With r2SCAN with spin–orbit coupling, we obtain for hole carriers in HfS$_{3}$ (P2$_{1}$/m) a largest ratio of power factor to scattering time at 300 K of 14 ×10¹⁰ W/(m K² s), a largest ratio of power factor to scattering time at 600 K of 34 ×10¹⁰ W/(m K² s) and a largest ratio of power factor to scattering time at 900 K of 55 ×10¹⁰ W/(m K² s).

Calculations on B$_{6}$P (R$\bar{3}$m) with DFT (r2SCAN) yield an implicit (volume expansion) part of the temperature derivative of the energy gap at 300 K of -0.02 meV/K, a lattice expansion contribution to the zero-point renormalization of the band gap of -18 meV and a band gap shift at 300 K due to zero-point and thermal lattice expansion of -20 meV.

Calculations on negative charge carriers (e⁻) in ZnCd$_{2}$Hg$_{2}$Se$_{5}$ (I$\bar{4}$m2) with r2SCAN with spin–orbit coupling (remark: The undoped crystal's own electrons and holes change the coefficient by 10 μV/K or more up to 10¹⁸ per cm³ at 600 K and up to 10¹⁸ at 900 K, and the second set's often at heavier doping and lower temperature too. Those values hang on the gap, and on giving electrons and holes the same relaxation time. r2SCAN usually makes a gap too narrow. HSE06 gives these bands a gap of 0.68 eV) yield a Seebeck coefficient at 600 K and a carrier concentration of 1e+18 cm⁻³ of -184 μV K⁻¹ and a Seebeck coefficient at 600 K and a carrier concentration of 1e+19 cm⁻³ of -90 μV K⁻¹.

Calculations on Eu$_{2}$GeSe$_{4}$ (P2$_{1}$) with PBEsol+U (remark: signs depend on the cell's orientation) yield a piezoelectric matrix element d$_{34}$ (strain-charge form) of -3.6 pC/N and a piezoelectric matrix element d$_{36}$ (strain-charge form) of -0.7 pC/N.

Calculations on quadruple perovskite CdBi$_{2}$Cs$_{4}$Cl$_{12}$ with r2SCAN+rVV10 and r2SCAN yield a position of the strongest infrared absorption band of 223 cm^-1, an I$_{IR}$ of the strongest band of 1489 km/mol, a summed IR intensity ΣI_IR of 3206 km/mol and a highest infrared-active longitudinal optical mode frequency of 293 cm^-1.

With hybrid DFT (HSE06), we obtain for fluckite (CaMn(HAsO$_{4}$)$_{2}$·2H$_{2}$O) an optical dielectric constant of 2.64, an optical index n of 1.63, a double refraction of 0.030, an electronic zero-frequency reflectivity R(0) of 0.057 and an α$_{el}$ of 18.1 Å³ per formula unit. In experiments on CaMn(HAsO4)2·2H2O (P-1), the refractive index is 1.618 (fluckite, at 589 nm, least principal value).

Calculations on Zr5Ga3 (P63/mcm) with DFT (r2SCAN) yield a phonon free energy at 50 K of 27 meV per atom, a phonon free energy at 100 K of 24 meV per atom, a phonon free energy at 200 K of 3 meV per atom, a phonon free energy at 298 K of -28 meV per atom, a phonon free energy at 600 K of -168 meV per atom and a phonon free energy at 1000 K of -413 meV per atom.

With hybrid DFT (HSE06), we obtain for PdN$_{2}$F$_{2}$ (C2/m) an optical dielectric constant of 2.33, an optical index n of 1.53, a double refraction of 0.233, an electronic zero-frequency reflectivity R(0) of 0.044 and an α$_{el}$ of 5.80 Å³ per formula unit.

With r2SCAN with spin–orbit coupling, we obtain for negative charge carriers (e⁻) in Ca$_{2}$NaIO$_{6}$ (P2$_{1}$/c) a largest ratio of power factor to scattering time at 300 K of 3.3 ×10¹⁰ W/(m K² s), a largest ratio of power factor to scattering time at 600 K of 8.6 ×10¹⁰ W/(m K² s) and a largest ratio of power factor to scattering time at 900 K of 14 ×10¹⁰ W/(m K² s).

Calculations on La$_{2}$O$_{2}$Te (I4/mmm) (temperature: 600 K) with DFT (r2SCAN) yield a median speed of the phonons responsible for heat conduction along the hardest heat-flow direction of 1.8 km s⁻¹ and a median relaxation time of heat-carrying phonons along the lowest-κ direction of 9.4 ps.

With DFT (r2SCAN), we obtain for NASICON-type RbTi$_{2}$P$_{3}$O$_{12}$ a highest infrared-active longitudinal optical mode frequency of 1217 cm^-1.

Calculations on PdNi$_{3}$Si$_{4}$ (P2$_{1}$/m) (temperature: 300 K) with DFT (r2SCAN) yield a cubic anharmonic force as a percentage of the harmonic force at classical thermal displacements of 18, a % of heat-carrying phonon scattering from 4ph processes of 3 and a percentage contribution of tunneling to thermal conductivity of 4.

With HSE06 with spin–orbit coupling, we obtain for hole carriers in NbAgRb$_{2}$S$_{4}$ (Fddd) a Seebeck coefficient at 300 K and a carrier concentration of 1e+18 cm⁻³ of 633 μV K⁻¹, a Seebeck coefficient at 300 K and a carrier concentration of 1e+19 cm⁻³ of 435 μV K⁻¹, a Seebeck coefficient at 300 K and a carrier concentration of 1e+20 cm⁻³ of 243 μV K⁻¹ and a Seebeck coefficient at 300 K and a carrier concentration of 1e+21 cm⁻³ of 90 μV K⁻¹.

With DFT (r2SCAN), we obtain for ZrCuSiAs-type MnLaAsO (temperature: 300 K) a κ$_{ph}$ of 11 W/(m·K), an isotopically pure lattice thermal conductivity of 11 W/(m·K), a polycrystalline lattice thermal conductivity (100 nm grain size) of 6.5 W/(m·K), a phonon thermal diffusivity D$_{ph}$ of 5.5 mm²/s, a C$_{V}$ of 1.95 MJ/(m³ K) and an anharmonic phonon line width in % of frequency (heat-capacity-weighted average) of 1.1.

Calculations on HfScB$_{4}$ (P6/mmm) with DFT (r2SCAN) yield an energy of the highest-frequency phonon mode of 100 meV.

Calculations on PdMgLa (P$\bar{6}$2m) with DFT (r2SCAN) yield a dω_max/dP of 5.8 cm-1/GPa, a Grüneisen constant of the highest-frequency vibration of 1.37, a minimum mode Grüneisen parameter for frequencies at or above 50 cm-1 of 1.1 and a bulk modulus of 62 GPa.

With HSE06 with spin–orbit coupling, we obtain for negative charge carriers (e⁻) in SrAl$_{2}$O$_{7}$B$_{2}$ (R$\bar{3}$c) a Seebeck coefficient at 300 K and a carrier concentration of 1e+18 cm⁻³ of -414 μV K⁻¹, a Seebeck coefficient at 300 K and a carrier concentration of 1e+19 cm⁻³ of -222 μV K⁻¹ and a Seebeck coefficient at 300 K and a carrier concentration of 1e+20 cm⁻³ of -72 μV K⁻¹.

Calculations on CaMnSe$_{2}$O$_{8}$ (I$\bar{4}$m2) (temperature: 300 K) with r2SCAN+U yield a κ$_{ph}$ of 1.6 W/(m·K), an isotopically pure lattice thermal conductivity of 1.6 W/(m·K), a polycrystalline lattice thermal conductivity (100 nm grain size) of 1.5 W/(m·K), a phonon thermal diffusivity D$_{ph}$ of 0.69 mm²/s, a C$_{V}$ of 2.37 MJ/(m³ K) and an anharmonic phonon line width in % of frequency (heat-capacity-weighted average) of 5.7.

With DFT (r2SCAN), we obtain for CeScS3 (Pnma) (at 300 K) a frequency ω at which the normalized cumulative κ$_{L}$ reaches 50% of 49 cm^-1 and a frequency ω at which the normalized cumulative κ$_{L}$ reaches 90% of 212 cm^-1.

With DFT (r2SCAN), we obtain for inverse spinel Zn2SnO4 (Imma) a compliance coefficient S11 (0 K) of 6.60 1/TPa, a compliance coefficient S22 (0 K) of 4.41 1/TPa, a compliance coefficient S33 (0 K) of 8.77 1/TPa, a compliance coefficient S12 (0 K) of -0.30 1/TPa, a compliance coefficient S13 (0 K) of -3.84 1/TPa and a compliance coefficient S23 (0 K) of -2.58 1/TPa.

Calculations on Ta$_{2}$Mn$_{2}$O$_{7}$ (C2/m) (temperature: 300 K) with r2SCAN+U yield a κ$_{ph}$ of 2.0 W/(m·K), an isotopically pure lattice thermal conductivity of 2.0 W/(m·K), a polycrystalline lattice thermal conductivity (100 nm grain size) of 1.8 W/(m·K), a phonon thermal diffusivity D$_{ph}$ of 0.90 mm²/s, a C$_{V}$ of 2.26 MJ/(m³ K) and an anharmonic phonon line width in % of frequency (heat-capacity-weighted average) of 6.7.

With HSE06 with spin–orbit coupling, we obtain for hole carriers in SnAlCuSe$_{4}$ (I$\bar{4}$) a maximum power factor per unit relaxation time (PF/τ) for Seebeck magnitudes ≥ 100 μV/K at 300 K of 9.5 ×10¹⁰ W/(m K² s).

Calculations on MnAg$_{3}$F$_{8}$ (R$\bar{3}$) with r2SCAN+U yield an average on-site harmonic force constant for silver of 101 N/m, an average on-site harmonic force constant for manganese of 577 N/m and an average on-site harmonic force constant for fluorine of 107 N/m.

Calculations on Cs2Al2Si3O10 (Fdd2) with DFT (r2SCAN) yield a Kurtz–Perry effective second-harmonic generation coefficient d$_{KP}$ of 0.13 pm/V, a max. d$_{SHG}$ (all polarizations parallel) of 0.18 pm/V and a Miller's ratio of 0.049 pm/V.